According to r²SCAN, Sr2Pd4AgGa3 (P-4m2) has a ΔEf of -0.66 eV atom⁻¹.

According to r²SCAN, YBi15Ti12O48 (P1, No. 1) has a shortest Ti–O distance of 1.74 angstrom, a shortest Bi–O distance of 2.19 angstrom and a shortest Y–O distance of 2.30 angstrom.

According to r²SCAN+rVV10, Na3UGe2Te6 (C2/m, No. 12) has a Vzz at the Ge nucleus of -1.39 ×10²¹ V/m², an EFG asymmetry (Ge) of 0.03, a magnitude of CQ(Ge) of 6.59 MHz and a highest nuclear quadrupole resonance frequency of germanium of 1.10 MHz.

At the r²SCAN level, FeCoSb6 (C2/m, No. 12) shows a net magnetic moment μ of 0.00 μ_B/atom.